DFT results

* Pt2LiAg3H4 in C2: PET-OMat-S (machine-learned potential) (remark: doubtful: the cell and its end members may not have kept one structure) energy of mixing from PtAg2H2 and PtLi2H2 in the Immm structure 1.118 meV/atom